Calculations on Ag<sub>7</sub>Te<sub>2</sub>Se<sub>2</sub> (Cm, monoclinic) with r2SCAN yield a volume of 24.1 A^3/atom.
Calculations on La2GeO2S3 (Pnma) with r2SCAN yield a volume of 19.8 A^3/atom.
Calculations on C<sub>13</sub>H<sub>16</sub>N<sub>4</sub>PtS<sub>4</sub> (P-1, triclinic) with r²SCAN+rVV10 yield a volume of 11.0 A^3/atom.
Calculations on Ca<sub>3</sub>LaPd<sub>2</sub> (Pmc2<sub>1</sub>, orthorhombic) with r2SCAN yield a volume of 27.8 A^3/atom.
With r²SCAN+rVV10, we obtain for LiTl2AsBr6 (R-3, rhombohedral) a volume of 28.9 A^3/atom.
Calculations on Pr4CuBr5 (C2/m) with r²SCAN+rVV10 yield a volume of 31.4 A^3/atom.
With r²SCAN+rVV10, we obtain for ErPSe<sub>4</sub> (P-1, triclinic) a volume of 26.5 A^3/atom.
With r2SCAN, we obtain for LaCuAl<sub>3</sub> (I4mm, tetragonal) a volume of 19.6 A^3/atom.
Calculations on Y<sub>10</sub>In<sub>3</sub>Te<sub>3</sub> (P-62m, hexagonal) with r2SCAN yield a volume of 28.2 A^3/atom.
Calculations on Gd<sub>5</sub>Ir<sub>2</sub> (C2/c, monoclinic) with r2SCAN yield a volume of 27.0 A^3/atom.
Calculations on MgCuBi (P6<sub>3</sub>mc, hexagonal) with r2SCAN yield a volume of 21.4 A^3/atom.
With r2SCAN, we obtain for Zr3PdO (Cmcm) a volume of 17.0 A^3/atom.
Calculations on Mn3SnGe2 (P6/mmm) with r2SCAN yield a volume of 17.1 A^3/atom.
Calculations on Th<sub>2</sub>Mn<sub>2</sub>Si<sub>2</sub>C (C2/m, monoclinic) with r2SCAN yield a volume of 18.1 A^3/atom.
With r2SCAN, we obtain for CdMnGa4S8 (P-4, tetragonal) a volume of 22.4 A^3/atom.
Calculations on NaTl2PaS4 (P2/m) with r²SCAN+rVV10 yield a volume of 25.9 A^3/atom.